Calculated properties

PdSe2S4Cl2 in P-1 was studied in r2SCAN+rVV10, where its E_f equals -0.24 eV/atom.
NiPd3Cu2 in Cmmm was studied in r²SCAN, where its E_f equals -0.07 eV/atom.
Within r2SCAN+rVV10, rhombohedral C6H9AsO6 (arsenic triacetate) in R3c is found to have an E_f of -0.66 eV/atom.
La4Pd3Cu in Pmm2 was studied in r²SCAN, where its E_f equals -0.67 eV/atom.
Within r²SCAN, orthorhombic PtAgAu4 in Cmmm is found to have an E_f of -0.02 eV/atom.
Within r²SCAN, tetragonal Na4PaO5 in I4/m is found to have an E_f of -2.39 eV/atom.
tetragonal Ti2Ir2Cu2GaAl in P-4m2 was studied in r²SCAN, where its E_f equals -0.64 eV/atom.
Within r2SCAN+rVV10, monoclinic Rb2CuI3 in C2/c is found to have an E_f of -1.18 eV/atom.
Within r2SCAN+U+rVV10, monoclinic Tl3CuBr9 in Cc is found to have an E_f of -0.55 eV/atom.
Within r²SCAN, cubic SrCaPtAg in F-43m is found to have an E_f of -0.56 eV/atom.
Within r²SCAN, Nd2CuO4 in Cmce is found to have an E_f of -2.78 eV/atom.
Within r2SCAN+rVV10, monoclinic HgPaI6 in C2/m is found to have an E_f of -0.78 eV/atom.